Formula	Symmetry	System	Method	Average volume per atom [Å3/atom]
CdZn4S3Te2	R3m	at 1 GPa	WC	23.8
HfRuI4Br2	C2/m	-	PET-MAD-S 1.6+D3(BJ) (machine-learned potential)	32.9